Calculated properties

Ra2MnNpO6 (Fm-3m) was studied in r2SCAN+U, where its n-type DOS effective mass equals 6.7 mₑ, its conduction band effective density of states N_c at 300 K equals 4.3e+20 cm^-3, its splitting between the lowest CB and the next like-spin CB equals 0.00 eV, its spin splitting between the conduction band edges equals 0.19 eV, its effective mass (holes) equals 6.2 mₑ and its m_h* (DOS) equals 15 mₑ. BiAgBa₃O₆ (R3̄c) was studied in r2SCAN meta-GGA, where its n-type DOS effective mass equals 0.50 mₑ, its conduction band effective density of states N_c at 300 K equals 8.9e+18 cm^-3, its CB1–CB2 separation equals 0.66 eV, its effective mass (holes) equals 3.6 mₑ, its m_h* (DOS) equals 9.9 mₑ and its valence band effective density of states N_v at 300 K equals 7.8e+20 cm^-3. CdTiO3 (Pnma) was studied in r2SCAN meta-GGA, where its n-type DOS effective mass equals 1.9 mₑ, its conduction band effective density of states N_c at 300 K equals 6.5e+19 cm^-3, its CB1–CB2 separation equals 0.00 eV, its effective mass (holes) equals 3.4 mₑ, its m_h* (DOS) equals 4.6 mₑ and its valence band effective density of states N_v at 300 K equals 2.5e+20 cm^-3. Pd₂As₂O₇ (C2/c) was studied in r2SCAN meta-GGA, where its n-type DOS effective mass equals 2.3 mₑ, its conduction band effective density of states N_c at 300 K equals 8.8e+19 cm^-3, its CB1–CB2 separation equals 0.29 eV, its effective mass (holes) equals 12 mₑ, its m_h* (DOS) equals 13 mₑ and its valence band effective density of states N_v at 300 K equals 1.2e+21 cm^-3.